Computed values

formula & space group & case & measured & method & remark & result \\
\hline
gas-phase ion-pair formation e⁻ + BH2(OEt) → BH(OEt)⁺ + H⁻ + e⁻ & - & - & - & CCSD(T)//ωB97X-D3(BJ) & not checked against measurements & 0 K thermochemical threshold energy 9.86 eV \\
amorphous SiBCN containing 8 atomic percent hydrogen (modeled as Si$_{28}$B$_{24}$N$_{54}$C$_{8}$H$_{10}$) & - & one Ar atom & - & transition-state theory on r2SCAN on r2SCAN+rVV10 geometries & not checked against measurements; the glass is a bond-switching model; uncertain by an order of magnitude or more; a real film may be far more permeable & dilute-gas permeability at 200 °C (log10 of the value in mol/(m s Pa), median of 5 cells) -33.2; dilute-gas permeability at 400 °C (log10 of the value in mol/(m s Pa), median of 5 cells) -27.5 \\
SiI2N(C(CH3)(NCH3))(CH3) adsorbed on Co/Si-terminated CoSi2(110) & - & - & - & RPBE//rev-vdW-DF2 & the same calculation in rev-vdW-DF2 missed its lab check; some starts fell apart, so it may be short-lived & formation energy with gas-phase CH$_{4}$, NH$_{3}$, SiH$_{4}$, HI and H$_{2}$ molecules as reference 3.29 eV \\
amorphous SiO$_{2}$ surface bearing 4.1 OH per square nanometre & - & etch step (*O)2SiF2 + HF(g) + HF(g) → (*O)SiF3 + *OH + HF(g) (HF breaking the Si-O back bond, with a second HF as the proton's relay; once the site has reacted with 1 HF), at a site where one Si atom starts bonded to F at 1.57, F at 1.58, O at 1.59, O at 1.61 Å, 1.45 nm² cell & - & r2SCAN+rVV10 & this method missed its lab check on barriers; one patch of a glass that a learned potential made; one site of one small amorphous model; the surface is metastable, as it has a lower form & barrier height measured from the adsorbed state 1.18 eV; energy of the TS referenced to the separated reactants -0.12 eV; reverse activation barrier relative to the adsorbed products 1.15 eV \\
BuOH adsorbed on 4H-SiC(0001), with one OH on each top Si atom & - & coverage 1.02 per nm², intact & - & r2SCAN+rVV10 & not checked against measurements; an idealized termination & adsorbate binding energy E$_{b}$ (more negative = stronger binding) -0.68 eV \\
SiBrCl$_{2}$(ads) on TaSi$_{2}$(10-12) with Si termination & - & - & - & optB88-vdW//rev-vdW-DF2 & the same calculation in rev-vdW-DF2 missed its lab check; some starts fell apart, so it may be short-lived & formation energy w.r.t. HCl(g) + SiH$_{4}$(g) + HBr(g) + H$_{2}$(g) -3.45 eV \\
scandium trialuminide & No. 221 & dissolved Mn, rich limits set by the pure elements or spontaneous vacancies, ignoring other compounds & - & PBEsol on r2SCAN geometries & the same calculation in r2SCAN missed its lab check & Al-rich equilibrium activation enthalpy of diffusion via V_Al, with its most stable site as the zero of energy 3.39 eV; equilibrium activation energy Q for diffusion via Al vacancies in the Sc-rich limit, measured from its lowest-energy site 2.34 eV \\
Mo(CH$_{3}$)Cl$_{3}$ adsorbed on the Mo(110) surface & - & - & - & rev-vdW-DF2 & a bond is so stretched that an adsorbate may be little more than its pieces & r$_{max}$(Mo–Cl), adsorbate-internal bonds 2.42 Å \\
antipolar Pbca phase of ZrO$_{2}$ with Nd substituted on 12.5% of the cation sites and 3.12% of the O sites vacant for charge compensation & - & stress-free, one quasi-random Zr28Nd4O62 cell & - & HSE06 on r2SCAN+rVV10 geometries & not checked against measurements; 4f levels left out & calculated energy gap (counting any defect levels) 5.21 eV \\
the Σ21 (4-21)[11-2] symmetric tilt grain boundary in fcc Ag & - & - & - & r²SCAN & - & distance from the centre of the largest interstitial void to the nearest atomic nucleus 2.29 Å \\
amorphous In-Ga-Zn-O (In:Ga:Zn = 3:2:1) & - & O atom (bonded to 1 In, 1 Ga and 2 Zn; 2.38 Å from the defect) at interstitial H (charge -1; as H on metal; nearest metals Zn at 1.8 Å, In at 1.9 Å, Ga at 2.9 Å, Zn at 3.1 Å and In at 3.1 Å) & - & r²SCAN & not checked against measurements; a learned potential made the glass; usually not the lowest form at this charge; without the cell's charged background, about 0.2 eV higher per unit of positive charge; with the core hole its sign may differ & O 1s XPS binding energy shift (initial-state approximation) referenced to the mean of all O sites in the defect-free film 0.14 eV; O 1s binding energy shift without final-state effects, relative to the same atom in the absence of the defect -0.19 eV \\
the gas-phase reaction SbH2(NCO) → SbH + HNCO & - & - & - & ωB97M-V//PBE0-D3(BJ) & not checked against measurements; the products need a change of spin & one-step enthalpy of the transition state relative to the reactants at 298 K 203.6 kJ mol⁻¹; single-step Gibbs free energy barrier at 298 K and 1 bar 203 kJ mol⁻¹; single-step Gibbs free energy barrier at 500 K and 1 bar 202 kJ mol⁻¹; single-step Gibbs free energy barrier at 700 K and 1 bar 202 kJ mol⁻¹ \\
gas-phase reaction InCl2(NiPr2) → InCl2(NHiPr) + propene & - & - & - & r2SCAN-D4//PBE0-D3(BJ) & not checked against measurements & enthalpy of reaction at 298 K 70.7 kJ mol⁻¹ \\
amorphous In-Ga-Zn-O (In:Ga:Zn = 3:1:1) & - & Zn atom (bonded to 5 O; to 4 O without the defect; 3.68 Å from the defect) at an O vacancy holding one H (charge -1; as H on metal; the missing O was bonded to 2 In and 1 Zn; nearest metals In at 1.6 Å, In at 2.1 Å, In at 2.2 Å, Zn at 2.6 Å and Zn at 3.1 Å) & - & r²SCAN & not checked against measurements; a learned potential made the glass; it may ionize in a larger cell; metals trap two of the electrons, and in HSE06 such forms are almost never as stable as charge +1; without the cell's charged background, about 0.2 eV higher per unit of positive charge; with the core hole its sign may differ & Zn 1s XPS binding energy shift (initial-state approximation) referenced to the mean of all Zn sites in the defect-free film -0.02 eV; Zn 1s binding energy shift without final-state effects, relative to the same atom in the absence of the defect 0.13 eV \\
aqueous Ge-Si scission with HF as the etching species (GeHF$_{2}$-SiH$_{3}$ cluster for SiGe) & - & 3 further explicit waters, etchant at 1 mol/L, direct path with no adduct & - & ωB97M-V/C-PCM//B3LYP-D4 & this method missed its lab check; ωB97M-V's barriers for Ge and SiGe are far above those from measured etch rates & effective activation Gibbs energy at 25 °C (maximum rise above the lowest preceding minimum, reactants included) 191.6 kJ mol⁻¹; base-10 logarithm of the per-bond Eyring rate in s⁻¹ at 25 °C and an etchant concentration of 1 mol L⁻¹ -20.8 \\
CuCl2(001) & - & reaction Cu* + 2 Cl* + 2 CH3CN(g) → Cu vacancy + CuCl2(CH3CN)2(g) at a top Cu atom (originally bonded to 4 Cl), 1.67 nm² cell & - & r2SCAN+rVV10 & not checked against measurements; a lower magnetic state may exist & overall reaction energy per atom removed 2.11 eV \\
gaseous RhF6 & - & name: rhodium hexafluoride & - & PBE0-D3(BJ)//ωB97X-D3(BJ) & the doublet is spin-contaminated, so the true gap may differ much & ΔE$_{elec}$ (doublet − quartet) 0.46 eV \\
bare W(110) & - & tetrakis(dimethylamido)hafnium adsorbed on a full inhibitor layer of benzotriazole (bound by benzotriazole → C6H5N3*; 2.0 per nm²), 1.48 nm² cell & - & transition-state theory on optB88-vdW//r2SCAN+rVV10 & not checked against measurements; with estimated vibrations & Arrhenius activation energy for molecular desorption (250 °C) 1.14 eV; log10[k$_{des}$,mol (s⁻¹)] at 150 °C 5.5; log10[k$_{des}$,mol (s⁻¹)] at 250 °C 8.1; log10[k$_{des}$,mol (s⁻¹)] at 350 °C 9.9 \\
wurtzite-type GaN with magnesium substituted on 8.33% and tin on 8.33% of the cation sites & - & stress-free, one quasi-random Ga40Mg4Sn4N48 cell & - & HSE & not checked against measurements & static relative permittivity ε$_{r}$ normal to c at constant strain 9.54; static relative permittivity ε$_{r}$ along c at constant strain 10.80 \\
amorphous In-Ga-Zn-O (In:Ga:Zn = 2:1:3) & - & metal with the most spin at an O vacancy (charge +1) & - & HSE06 on r2SCAN geometries & not checked against measurements; a learned potential made the glass; this method's Ga and In couplings were 30 to 70% too small in two measured radicals; the isotropic part lacks core polarization; such forms are almost never the stable ones; some sites may ionize in a larger cell & isotropic ⁶⁹Ga hyperfine coupling (mean over 6 sites where that is Ga) 1312 MHz; isotropic ⁶⁹Ga hyperfine coupling (lowest of 6 sites where that is Ga) 838 MHz; isotropic ⁶⁹Ga hyperfine coupling (highest of 6 sites where that is Ga) 2040 MHz; scatter (1σ) of the isotropic ⁶⁹Ga hyperfine coupling (over 6 sites where that is Ga) 452 MHz \\
HZO & No. 7 & H interstitial defect (H$_\text{i}$), polar orthorhombic phase, Hf and Zr in alternate (001) planes, charge 0, spin 1/2, about C1 symmetry, nucleus: Zr with 7 O at 2.05 to 2.25 Å, 3.53 Å from the atom with the most spin & - & PBEsol on HSE06 geometries & hardly checked against measurements for such a metal; this charge is never the stable one; the orbital term is left out, and may be large; the isotropic part lacks core polarization & ⁹¹Zr dipolar hyperfine term T (A∥ = a$_{iso}$ + 2T) 1.43 MHz \\
dissociative (e,2e) ionization of gas-phase BH$_{2}$(CO) to CO⁺ and neutral BH$_{2}$ & - & - & - & r2SCAN-D4//ωB97X-D3(BJ) & not checked against measurements & 0 K thermochemical threshold energy 16.44 eV \\
In$_{2}$O$_{3}$ (amorphous) & - & O atom (neighbours In at 2.17 Å (which has 5 O), In at 2.22 Å (5 O), In at 2.28 Å (4 O), In at 2.32 Å (6 O); 3.64 Å from the defect) at an O vacancy (charge 0; the missing O was bonded to 3 In; nearest metals In at 1.5 Å, In at 1.8 Å, In at 3.0 Å, In at 3.6 Å and In at 3.7 Å), 1 eV broadening, energy scale calibrated to ZnO's measured peak & - & LAK with a full core hole on r2SCAN geometries & not checked against measurements; a learned potential made the glass & O K-edge absorption cross section at the 1st of 2 peaks 1.12 Mb; oxygen K-edge photoabsorption cross section at peak 2 of 2 0.76 Mb \\
MgHg2 & I4/mmm & - & a = 3.838, c = 8.799 Å (MoSi2 type) & RPBE & - & unit-cell parameter a 3.995 Å; unit-cell edge length c 9.051 Å \\
gaseous BOCl⁻ & - & doublet, anion of: chlorooxoboron & - & ωB97X-D3(BJ) & - & harmonic wave number ν̃ of vibration 1 of 3 in order of increasing energy 289 cm⁻¹; harmonic wave number ν̃ of vibration 2 of 3 in order of increasing energy 494 cm⁻¹; harmonic wave number ν̃ of vibration 3 of 3 in order of increasing energy 1680 cm⁻¹ \\
splitting of Ti(NH)I4* into TiI4* + NH* on the mixed nitrogen/titanium-terminated TiN(100) surface & - & - & - & optB88-vdW//rev-vdW-DF2 & the same calculation in rev-vdW-DF2 missed its lab check; the saddle has no imaginary mode on a rigid slab; the top lies below the separated reactants or products & activation energy (E$_{a}$) relative to the adsorbed reactant state 2.09 eV \\
amorphous Al2O3 with 7.2 OH per nm², carrying the product of O-H* + Mo(NtBu)2(NMe2)2 → O-Mo(NtBu)2(NMe2)* + HNMe2 & - & H2 adsorbed, 2.22 nm² cell, gas at 10 Pa & - & transition-state theory on optB88-vdW//r2SCAN+rVV10 & not checked against measurements; one patch of a glass that a learned potential made; the precursor's own reaction is doubtful; the slab has a lower form & lg θ$_{eq}$ for molecular adsorption at 250 °C, with no reactions considered -7.8 \\
hydroxyl-covered monoclinic HfO$_{2}$(-111) with OH densities of 2.3 nm⁻² (terminal) and 2.3 nm⁻² (bridging) & - & surface Hf atom (bonded to 6 O, and to Br of the adsorbate; 1.8 Å below the adsorbate-free surface's top heavy atom; one of 3 alike) beside reacted HfBr4 (split into Br3Hf (on Hf and O) and Br (on Hf)), coverage 0.76 per nm² & - & r2SCAN+rVV10 & other products may be lower & smallest bond length d(Hf–O) 2.03 Å; d$_{max}$(Hf–O) 2.39 Å; distance from surface Hf to the bonded Br atom of the adsorbate 2.97 Å \\
c-silicon & - & F interstitial defect adjacent to a substitutional Au atom (F$_\text{i}$–Au$_\text{Si}$), net spin 0 μB at charge +2 and 1 μB at charge +1 & - & DD-r2SCAN + one-dimensional multiphonon theory with HSE06 coupling & it has rearranged away from the named sites; such values missed their lab check badly, and real capture can be far faster & hole capture cross-section σ$_{p}$ at room temperature via direct multiphonon emission, defect charge q = +1 before capture 1.6e-16 cm² \\
β-Si3N4(0001) with 6.0 NH2 and 6.0 NH per nm² & - & etch step (*N)2SnF2 + HF(g) → (*N)SnF3···*NH (HF adding across the Sn-N back bond; once the site has reacted with 1 HF; Sn in place of the reacting Si atom; the site also has a dative bond to *NH2), 1.50 nm² cell & - & r2SCAN+rVV10 & - & Sn-F distance at the transition state (a bond that the reaction forms) 2.56 Å; N-H distance at the transition state (a bond that the reaction forms) 1.31 Å; scissile F–H bond length in the transition structure 1.13 Å; ν$_{imag}$(TS) (lower bound) 272 cm⁻¹ \\
rutile TiO2 & P42/mnm & interstitial H, charge 0, spin 1/2, about C1 symmetry, nucleus: H with 1 O at 0.98 Å and 1 Ti at 2.39 Å, part of the defect, 2.5 Å from the atom with the most spin & - & r2SCAN on HSE06 geometries & - & ¹H isotropic hyperfine coupling constant 0.02 MHz; axial component b of the ¹H hyperfine tensor (with A∥ = a + 2b) 2.57 MHz; spin-up minus spin-down electron count in the atom's Voronoi cell 0.001 electrons \\
cuprite cuprous oxide & - & Ag-on-Cu substitution (AgCu), with the pure elements as reservoirs & - & rev-vdW-DF2 with HSE06 band edges & not converged with the cell's size; not checked against measurements & formation energy with the Fermi level at midgap 0.60 eV; thermodynamically stable charge state at E$_{F}$ = E$_{VBM}$ + E$_{g}$/2 0.00 e \\